{"compound": "In4 La3 Rh1", "space_group": "#229", "method": "GGA-PBEsol", "density of states within about 0.4 eV of the Fermi level [states/eV per atom]": 1.076, "highest zone-centre vibration of the computed cell [cm⁻¹]": 162.9}
{"compound": "CrZn6", "space_group": "I4/mmm", "method": "HSE", "density of states within about 0.4 eV of the Fermi level [states/eV per atom]": 0.291, "largest spin moment on one atom [μB]": 3.659}
{"compound": "Pt3Ni", "space_group": "Pmmm", "method": "BEEF-vdW", "density of states within about 0.4 eV of the Fermi level [states/eV per atom]": 1.478, "spin polarisation near the Fermi level [%]": -24.24, "largest spin moment on one atom [μB]": 0.697}
{"compound": "F6 Hg1 Na1 Rb2", "space_group": "#225", "system": "Ag substitutional on Hg (Ag_{Hg}), 1 in every 4 substituted", "method": "r²SCAN", "remark": "doubtful: the average over energy may be far from the value at the Fermi level itself, and can even change the other way", "density of states within about 0.4 eV of the Fermi level [states/eV per atom]": 0.498}
{"compound": "Pd3Al", "space_group": "P4/mbm", "system": "neutral Al-on-Pd antisite (12-fold site), 32-atom cell", "method": "HSE", "density of states within about 0.4 eV of the Fermi level [states/eV per atom]": 0.260}
{"compound": "Au1 Si1 Y1", "space_group": "#187", "system": "neutral Si-on-Au antisite (Si_{Au}), 36-atom host supercell", "method": "rev-vdW-DF2", "density of states within about 0.4 eV of the Fermi level [states/eV per atom]": 0.511}
{"compound": "Co3 Ni3 Pt2", "space_group": "#115", "method": "r²SCAN", "density of states within about 0.4 eV of the Fermi level [states/eV per atom]": 0.842, "spin polarisation near the Fermi level [%]": -67.34, "largest spin moment on one atom [μB]": 2.084}
{"compound": "Sb3Se4", "space_group": "R-3m", "system": "S substituting for Se (3-fold site), 1 in 16", "method": "BEEF-vdW", "density of states within about 0.4 eV of the Fermi level [states/eV per atom]": 0.409}